Calculated properties

the aqueous oxidation of the Si-H bond of Si(GeH3)(SiH3)2-H (a cluster model of SiGe) by H2O2, 3 further explicit waters, etchant at 1 mol/L, multistep oxidation by LC-ωPBE-D3(BJ)/SMD//B3LYP-D4 (remark: this method missed its lab check; the change with temperature is unreliable) => decadic logarithm of the Eyring–Polanyi rate per bond in s⁻¹ at 80 °C with etchant at 1 mol dm⁻³ -13.2
aqueous cleavage of the Si-O bond of Si-OH at a corner of the cage Si4O6, whose other corners bear H (a cluster model of SiO2) by acid hydrolysis with H3O⁺, associative attack at 1 molar etchant, with 3 more water molecules included explicitly by r2SCAN-D4/SMD//B3LYP-D4 (remark: this method missed its lab check; the change with temperature is unreliable; probably too high, as the hydronium must stay beside the bond) => decadic logarithm of the Eyring–Polanyi rate per bond in s⁻¹ at 80 °C with etchant at 1 mol dm⁻³ 1.4, decadic logarithm of the Eyring–Polanyi rate per bond in s⁻¹ at 160 °C with etchant at 1 mol dm⁻³ 1.6
wet-etch step in which HF2⁻(aq) breaks the Ge-Ge bond of Ge(SiH3)2(OH)-GeH3 (cluster model of SiGe), 3 additional explicit water molecules, 1 M etchant, direct pathway without adduct formation by ωB97M-V/C-PCM//B3LYP-D4 (remark: this method missed its lab check; ωB97M-V's barriers for Ge and SiGe are far above those from measured etch rates) => decadic logarithm of the Eyring–Polanyi rate per bond in s⁻¹ at 25 °C with etchant at 1 mol dm⁻³ -9.8
Si–Si bond breaking by F⁻ attack on Si(SiH3)(OH)2-SiH3 in water (cluster model for Si), no further explicit waters, etchant at 1 mol/L, associative path by PBE0-D3(BJ)/SMD//B3LYP-D4 (remark: this method missed its lab check; the change with temperature is unreliable; with so few waters the barrier may be far off) => decadic logarithm of the Eyring–Polanyi rate per bond in s⁻¹ at 80 °C with etchant at 1 mol dm⁻³ 9.0
aqueous oxidation of the Si-P bond of Si(OH)3-PH2 (a cluster model of phosphorus-doped silicon) by H2O2, with 3 extra water molecules treated explicitly, 1 mol L⁻¹ etchant, oxidation via a multistep mechanism by LC-ωPBE-D3(BJ)/SMD//B3LYP-D4 (remark: this method missed its lab check; the change with temperature is unreliable; a lower path may exist) => decadic logarithm of the Eyring–Polanyi rate per bond in s⁻¹ at 80 °C with etchant at 1 mol dm⁻³ -8.3
breaking of the In-N bond in a cluster model of InN, In(OH)2(H2O)-NHIn(OH)2(H2O), on reaction with H3PO4 in the aqueous phase, 3 additional explicit H₂O, etchant at 1 mol L⁻¹, path starting with binding of the new group at the metal center by ωB97M-V/SMD//B3LYP-D4 (remark: this method missed its lab check; the change with temperature is unreliable; the metal has fewer neighbors than in many solids, so may react far more easily than its film; the metal may hold too few waters; ωB97M-V's barriers on metals are below measured ones; forms with a further bridge, which can be much lower, were left out) => decadic logarithm of the Eyring–Polanyi rate per bond in s⁻¹ at 80 °C with etchant at 1 mol dm⁻³ 1.4, decadic logarithm of the Eyring–Polanyi rate per bond in s⁻¹ at 160 °C with etchant at 1 mol dm⁻³ 3.5
the aqueous cleavage of the Si-H bond of SiH(NH2)2-H (a cluster model of hydrogen-rich nitride or polysilazane) by OH⁻, 3 further explicit waters, etchant at 1 mol/L, associative path by DLPNO-CCSD(T)/CBS//B3LYP-D4 plus ωB97M-V/SMD solvation (remark: this method missed its lab check; the change with temperature is unreliable) => decadic logarithm of the Eyring–Polanyi rate per bond in s⁻¹ at 80 °C with etchant at 1 mol dm⁻³ 1.9
Si–O bond cleavage by aqueous OH⁻ in the low-k organosilicate cluster model Si(CH3)(OH)2-OSiH3, no further explicit waters, etchant at 1 mol/L, associative path by ωB97M-V/C-PCM//B3LYP-D4 (remark: this method missed its lab check; the change with temperature is unreliable; with so few waters the barrier may be far off) => decadic logarithm of the Eyring–Polanyi rate per bond in s⁻¹ at 80 °C with etchant at 1 mol dm⁻³ 4.8